Calculated properties

RPBE on rescaled r²SCAN geometries gives the V_Cu–Br complex in copper dialuminide (I4/mcm, tetragonal) (remark: not checked against measurements; the small cell strains the interstitial, raising its energy) a log₁₀ c<sub>v</sub> for 50% Br trapping at 100 °C (c<sub>v</sub> in vacancies per host atom) of -16.2, a log₁₀ c<sub>v</sub> for 50% Br trapping at 400 °C (c<sub>v</sub> in vacancies per host atom) of -9.7 and a log₁₀ c<sub>v</sub> for 50% Br trapping at 800 °C (c<sub>v</sub> in vacancies per host atom) of -6.7.
r²SCAN+rVV10 on rescaled r²SCAN geometries gives the V_Ti–Br complex in titanium disilicide (Fddd, orthorhombic) (remark: not checked against measurements) a log₁₀ c<sub>v</sub> for 50% Br trapping at 100 °C (c<sub>v</sub> in vacancies per host atom) of -36.1, a log₁₀ c<sub>v</sub> for 50% Br trapping at 400 °C (c<sub>v</sub> in vacancies per host atom) of -20.4 and a log₁₀ c<sub>v</sub> for 50% Br trapping at 800 °C (c<sub>v</sub> in vacancies per host atom) of -13.1.
PBEsol on rescaled r²SCAN geometries predicts that Br trapped at a vacancy in W (Im-3m) (remark: not checked against measurements; the small cell strains the interstitial, raising its energy) has a log₁₀ c<sub>v</sub> for 50% Br trapping at 100 °C (c<sub>v</sub> in vacancies per host atom) of -136.6, a log₁₀ c<sub>v</sub> for 50% Br trapping at 400 °C (c<sub>v</sub> in vacancies per host atom) of -76.0 and a log₁₀ c<sub>v</sub> for 50% Br trapping at 800 °C (c<sub>v</sub> in vacancies per host atom) of -47.9.